First-principles data

crystal & symmetry & system & functional & remark & ¹⁹F hyperfine A-tensor eigenvalue with the smallest absolute value [MHz] & intermediate-magnitude principal value of the ¹⁹F hyperfine tensor [MHz] & ¹⁹F hyperfine A-tensor eigenvalue with the largest absolute value [MHz] & core-polarization contribution to the isotropic ¹⁹F hyperfine constant [MHz] \\
\hline
m-ZrO2 & - & (Cl_O–F_O) defect complex, charge +1, spin 1/2, on the O site with 3 Zr at a mean 2.09 Å and the O site with 3 Zr at a mean 2.09 Å, about C1 symmetry, nucleus: F with 3 Zr at 2.17 to 2.30 Å, part of the defect, 2.3 Å from the atom with the most spin & HSE06 hybrid DFT & in a test radical the isotropic part was over 25% off the all-electron value & -7.97 & -12.3 & 40.9 & -7.14 \\
wurtzite GaN & P63mc & Be on Ga's site next to interstitial F, charge -1, spin 1/2, about Cs symmetry, nucleus: F with 1 Be at 1.54 Å, part of the defect, 2.05 Å from the atom with the most spin & HSE06 hybrid DFT & in a test radical the isotropic part was over 25% off the all-electron value & 326 & 327 & 942 & -137 \\
rutile TiO2 & P42/mnm & F on O's site next to Mg on Ti's site, charge 0, spin 1/2, about C1 symmetry, nucleus: F with 1 Mg at 2.01 Å and 2 Ti at 2.09 to 2.11 Å, part of the defect, 2.6 Å from the atom with the most spin & HSE06 hybrid DFT & this charge is never the stable one; in a test radical the isotropic part was over 25% off the all-electron value & -6.18 & -9.63 & -13.2 & 0.33 \\
4H-SiC & P63mc & (F_C–Si_C) defect complex, 4H polytype, charge 0, spin 1/2, on the quasi-cubic site of C and the quasi-cubic site of C, about C1 symmetry, nucleus: F with 1 Si at 1.62 Å, part of the defect, 2.19 Å from the atom with the most spin & HSE06 hybrid DFT & in a test radical the isotropic part was over 25% off the all-electron value & 494 & 498 & 645 & -22.4 \\